Calculated properties

| Compound | Space group | System | Method | Remark | Result |
|---|---|---|---|---|---|
| GaN | - | Li–Fe defect pair (Li_{Ga}–Fe_{Ga}), charge -1, spin 3, about Cs symmetry, nucleus: Fe with 4 N at 1.88 to 2.00 Å, part of the defect and with the most spin | HSE06 | a state with opposed spins is lower; not HSE06's ground state | N↑ − N↓ in the atom's Voronoi cell 4.109 electrons; atomic s spin population ρ_s (PAW sphere) 0.019 electrons; l = 1 component of the spin population in the atom's PAW sphere 0.089 electrons; d-orbital spin population in the atom's PAW sphere 3.912 electrons |
| MgO | Fm-3m | N on O's site, net spin 1 μB at charge +2 and 2 μB at charge +1 | r²SCAN + one-dimensional multiphonon theory with HSE06 coupling | one charge is never the lowest (negative U); a lower electronic state was found; one vibration describes it poorly; one charge would lose its carrier to a band; from an extrapolated curve; other routes probably dominate; such values missed their lab check badly, and real capture can be far faster | electron trapping cross-section at room temperature, direct multiphonon mechanism, trap charge +2 before capture 8.3e-15 cm² |
| [Ga(C₃H₄N₂)₂(OH)(H₂O)₃]²⁺(aq) | - | octahedral, singlet, ligand bound by 2 ring N, protonated at ring N ×2; ligand, in any protonation state: pyrazole | B3LYP-D4/C-PCM with no outer waters | - | O–H bond length of the H with the most positive partial charge 0.973 angstrom; ZPE correction 618.5 kJ/mol; coordination number of gallium 6 |
| amorphous ternary oxide containing indium and gallium in a mole ratio of 1 to 1 | - | In atom (with a share of the trapped electrons; neighbours O at 2.12, 2.14, 2.20 and 2.25 Å; H at 1.80 Å; nearest metal In at 3.10 Å; 1.8 Å from the defect) at an O vacancy with one H 2.6 Å away (charge -1; as H on metal; the missing O was bonded to 2 In and 1 Ga; the metals nearest to the vacant site are Ga at 1.6 Å, In at 1.9 Å, In at 2.0 Å, Ga at 3.6 Å and In at 3.7 Å) | LAK ΔSCF on r²SCAN geometries | not checked against measurements; a learned potential made the glass; metals trap two of the electrons, and in HSE06 such forms are almost never as stable as charge +1; without the cell's charged background, about 0.2 eV higher per unit of positive charge | In 3d binding energy relative to the average for indium in the defect-free film -0.59 eV |
| amorphous 1:1:4 indium-gallium-zinc oxide | - | metal with a share of the trapped electrons at interstitial H (charge -1; with two electrons trapped on metals) | LAK on r²SCAN geometries | such values missed their lab check, which had only other elements; a learned potential made the glass; some sites may ionize in a larger cell; some sites aren't minima in HSE06; some sites include a lasting rearrangement of the glass; most sites are probably less stable than at charge +1 | absolute value of C_Q(¹¹⁵In), averaged over the 3 sites with 5-fold oxygen coordination 284 MHz |
| bare IrO₂(110) surface | - | etch step *Ir + *OH + HF(g) → *Ir-F + H2O(g) (HF turning OH into H2O; once the site has reacted with 1 HF), in-plane supercell area: 1.20 nm2 | r²SCAN+rVV10 | not checked against measurements | adsorption energy E_ads prior to reaction, with negative values for exothermic adsorption -1.22 eV; ΔE (separated reactants → separated products, best site) 0.45 eV |
| hydroxylated (101) face of α-cristobalite SiO₂ with 4.9 OH nm⁻² present as single silanols | - | band of the Ge-O stretch of OH bonded to Ge (one mode per cell) at the reacting site before the step Ge-O-H* + Hf(NMe2)4 → Ge-O-Hf(NMe2)3* + HNMe2 (earlier: GeCl4 binds at O-H and loses Cl as HCl, then H2O replaces the grafted group's Cl with OH, releasing HCl (three times)), slab model with a cell area of 1.6 nm² | r²SCAN+rVV10 | not checked against measurements | IR intensity per cell from the dynamic dipole normal to the surface 0.1 km/mol |
| the gas-phase ligand exchange WH2F4 + SiH4 → WH3F3 + SiH3F | - | - | transition-state theory with Eckart tunneling on ωB97M-V//ωB97X-D3(BJ) | not checked against measurements; a structure keeps a stray imaginary mode | log10 of the high-pressure-limit rate constant (cm³ molecule⁻¹ s⁻¹) at 100 °C -15.6; log10 of the high-pressure-limit rate constant (cm³ molecule⁻¹ s⁻¹) at 200 °C -15.1; log10 of the high-pressure-limit rate constant (cm³ molecule⁻¹ s⁻¹) at 300 °C -14.7; log10 of the high-pressure-limit rate constant (cm³ molecule⁻¹ s⁻¹) at 400 °C -14.5 |
| a free-standing (100) film of 6 cation layers cut from cubic (fluorite, Fm-3m) CeO2 | - | with 1 HF taken up on each face per 29 Å² cell | LDA on r²SCAN+rVV10 geometries | not checked against measurements | specific surface energy (mean of both faces, relative to the crystal and free HF at 0 K) 0.52 J m⁻²; energy relative to bulk cubic fluorite (Fm-3m) and free HF at 0 K 158.5 meV per cation; ΔE_ads per HF vs. the bare slab (exothermic if negative) -2.565 eV |
| wet-etch cleavage of the Si–P bond of Si(OH)₃–PH₂ (Si:P cluster model) by OH⁻(aq) | - | microsolvated by 3 extra waters, 1 mol/L etchant, associative route | ωB97M-V/SMD//B3LYP-D4 | this method missed its lab check | G_rel of the reactant complex (RC) at 25 °C, with the infinitely separated reactants set to zero -13.0 kJ/mol; first transition-state free energy with respect to infinitely separated reactants (silicon–oxygen bond formation and hydrogen transfer, 25 °C) 39.2 kJ/mol; Gibbs energy change from the separated reactants to the first intermediate (adduct) at 25 °C 9.0 kJ/mol; Gibbs free energy change at 25 °C from the separated reactants to the second intermediate, with the bond broken and a new group bonded to the central atom -38.9 kJ/mol; relative Gibbs energy of the third transition state (hydrogen transfer, 25 °C, separated reactants = 0) -27.9 kJ/mol; Gibbs free energy change from the separated reactants to the product complex at 25 °C -93.2 kJ/mol |
| diamond cubic Si | Fd-3m | Sn on Si's site next to interstitial C, net spin 1 μB at charge +1 and 0 μB at charge 0 | HISS | such values missed their lab check | E_em for electron capture at q = +1 (vertical, if radiative) 0.78 eV; Franck-Condon photoionization energy for electron release from charge 0 1.05 eV; vertical emission energy for radiative hole capture at charge state 0 0.37 eV; vertical photoionization energy for hole emission from charge state +1 0.64 eV |
| amorphous 3:1:2 indium-gallium-zinc oxide | - | Ga atom (neighbours O at 1.85, 1.86 and 1.88 Å; nearest metal Ga at 3.09 Å; 1.72 Å from the defect) with the most spin in its sphere at an O vacancy with one H 2.2 Å away (charge 0; as H on metal; the missing O was bonded to 2 In and 1 Ga; the metals nearest to the vacant site are Ga at 1.7 Å, In at 2.0 Å, In at 2.4 Å, Ga at 3.4 Å and Zn at 3.5 Å) | LAK on r²SCAN geometries | not checked against measurements; a learned potential made the glass; the isotropic part lacks core polarization; this form is never the stable one in HSE06 | isotropic hyperfine parameter for ⁶⁹Ga 2379 MHz; principal value of A(⁶⁹Ga) with the smallest magnitude 2304 MHz; intermediate-magnitude principal component of the gallium-69 hyperfine interaction 2306 MHz; ⁶⁹Ga hyperfine coupling A_zz (largest-magnitude principal value) 2528 MHz |
| SiC | P6₃mc | Cr on Si's site at the Si core of the Frank partial of vacancy type, 4H polytype, b = 1/4[0001], u = ⟨11-20⟩, stacking-fault plane (0001), lowest-energy core model found, linear defect density 1 per 12.3 Å | HSE06 on r²SCAN geometries | the same calculation in r2SCAN missed its lab check in Si | defect–dislocation interaction energy, attraction counted as positive, Fermi energy 0.59 eV above the valence band edge 1.19 eV; defect–dislocation interaction energy, attraction counted as positive, Fermi energy 2.27 eV above the valence band edge 2.04 eV |
| NH₃ on Ru(0001) with 5.9 preadsorbed Cl atoms per nm² | - | periodic surface cell of 1.02 square nanometres | rev-vdW-DF2 | - | nearest-neighbour N_ads–Ru_surf distance 2.19 angstrom; internal N-H bond length of the adsorbate 1.03 angstrom |
| isolated Al adatom on Pt(111) under 1.5% biaxial tensile strain | - | - | PBEsol | - | shortest distance to an Pt atom at the most stable adsorption site 2.39 angstrom; vertical distance above the outermost atom of the clean surface, at the minimum-energy site 1.69 angstrom; Bader charge at the most stable site 1.49 e; adatom local spin magnetic moment, magnitude, by Hirshfeld analysis at the energetically most favorable site 0.00 μB; energy in the hcp hollow less that in the fcc hollow -0.087 eV |
| Cu(111) (clean surface) | - | N atom (bonded to C and W, and to Cu of the surface) of intact adsorbed W(NtBu)2(NMe2)2, at a coverage of 0.67/nm² | r²SCAN+rVV10 | - | d(N–C) 1.47 angstrom; d(N–W) 1.80 angstrom; adsorbate–substrate bond distance d(N–Cu) 2.34 angstrom; vertical offset Δz from the highest non-H atom of the pre-adsorption surface 2.6 angstrom |
| amorphous In-Zn oxide (In:Zn = 1:2) | - | O atom (bonded to 4 Zn; 2.65 Å from the defect) at an O vacancy holding two H (charge +2; as one H on metal and a hydroxyl; the missing O was bonded to 1 In and 3 Zn; nearest metals Zn at 1.7 Å, In at 1.9 Å, Zn at 2.2 Å, Zn at 2.7 Å and In at 3.3 Å) | LAK on r²SCAN geometries | such values missed their lab check; a learned potential made the glass | ¹⁷O quadrupolar coupling constant C_Q 1.92 MHz |
| reaction Zr(CH3O)(MeCp)2(CH3)* → Zr(CH3O)(MeCp)2(CH2)* + H* on Al-terminated D023-ZrAl3(110) | - | - | RPBE//rev-vdW-DF2 | this method puts whole depositions too far uphill | surface reaction energy ΔE, each adsorbate in its own cell -0.36 eV |
| bare β-Si3N4(0001) | - | N atom (bonded to 2 C and Zr) of intact adsorbed Zr(NMe2)4, coverage 0.67 per nm² | r²SCAN ΔSCF on r²SCAN+rVV10 geometries | its lab check passed, but had no case like this; the surface is metastable, as it has a lower form; partly dissociated, with a bond stretched by over 18% | binding energy E_b of the nitrogen 1s level with respect to the vacuum level of the surface without adsorbates (calibrated to one measured line) 403.41 eV; XPS chemical shift of N 1s from the substrate component 0.77 eV; initial-state part of BE(N 1s) − BE(substrate N 1s) 0.73 eV; N 1s final-state shift vs. the substrate line 0.04 eV |
| amorphous ternary oxide containing indium and zinc in a mole ratio of 1 to 5 | - | Zn atom (bonded to 4 O; 3.49 Å from the defect) at an O vacancy (charge 0; the missing O was bonded to 1 In and 3 Zn; nearest metals Zn at 1.5 Å, Zn at 2.0 Å, Zn at 2.4 Å, In at 2.5 Å and Zn at 3.1 Å) | LAK on r²SCAN geometries | such values missed their lab check; a learned potential made the glass; the sign means little, as η is near 1 | ⁶⁷Zn NMR quadrupolar coupling parameter C_Q -16.6 MHz |
| Cu self-diffusion along the coincidence interface of Cu(111) with N-terminated TiN(111) | - | 4:3 surface unit cells, twist angle 30°, in-plane strain in TiN of -2.4% and -2.4% | RPBE | the same calculation in r2SCAN missed its lab check; an idealized interface; may depend on the cell's width | Cu self-interstitial migration energy along [1̄01] 0.45 eV; Cu self-interstitial migration energy along [12̄1] 0.45 eV |
| amorphous La2Si2O7 | - | reaction Si-O + HF → Si-F + H-O of one molecule with one Si-O bond, at one 1.66 Å bond picked as typical, with the attacked Si bonded to 4 O, and the leaving O to 2 Si at an angle of 118° to the bond | PBE0-D3(BJ) on r²SCAN+rVV10 geometries | not checked against measurements; a learned potential made the glass; other bonds change too; the search is unsure in glasses with a metal | ΔE(free molecule + empty glass → pre-reaction complex) 0.18 eV |
| Pca2_1 Hf₀.₅Zr₀.₅O₂ (101) slab in vacuum (8 cation layers) | - | spontaneous polarization along c, Hf and Zr on alternating atomic planes, substitutional NH on O sites at 3 per 37 Å² of each surface | one-shot HSE06 on r²SCAN+rVV10 orbitals and geometries | not checked against measurements; it may have no barrier to the lower form; sensitive to the arrangement of H; only metastable; the k-mesh can miss a band edge | electron affinity (EA) based on the bulk conduction band edge, on the face with positive polarisation charge -0.04 eV; electron affinity χ of the negatively poled surface, referenced to the bulk conduction band minimum 1.73 eV |
| excess bromine atom in a-TaN | - | mean of all supercells, at the rate-limiting saddle of the lowest-barrier percolating path | r2SCAN | a learned potential made the glass | minimum Br–host separation 2.43 angstrom; Br coordination number 7.7 |